Simulation summary

Sr2SnSbP (space group #11), electron transport by r2SCAN+SOC (remark: The undoped crystal's own electrons and holes change the coefficient by 10 μV/K or more up to 10¹⁸ per cm³ at 900 K, and the second set's often at heavier doping and lower temperature too. Those values hang on the gap, and on giving electrons and holes the same relaxation time. r2SCAN usually makes a gap too narrow. HSE06 gives these bands a gap of 0.83 eV) → Seebeck coefficient at 600 K and a carrier concentration of 1e+18 cm⁻³ -429 μV K⁻¹, Seebeck coefficient at 600 K and a carrier concentration of 1e+19 cm⁻³ -242 μV K⁻¹, Seebeck coefficient at 600 K and a carrier concentration of 1e+20 cm⁻³ -104 μV K⁻¹, Seebeck coefficient at 600 K and a carrier concentration of 1e+21 cm⁻³ -78 μV K⁻¹